a mean-field microkinetic model on rev-vdW-DF2 (worse than guessing on published processes) run on thermal ALD of TaN on N-terminated ε-TaN(10-11) from TaCl5, then NH3, doses: 10 Pa for 2 s then 100 Pa for 10 s, with 5 s purges (remark: this model missed its lab check; the model lacks some of a nitride's states, so a lack of growth may be false; by-products leave only because the model's crowding weakens their binding; self-limited growth; the amount may depend on the film's assumed reach) finished: net growth per cycle of nitrogen at a deposition temperature of 400 °C = 0.36 atoms/nm², net growth per cycle of tantalum at a deposition temperature of 400 °C = 0.32 atoms/nm²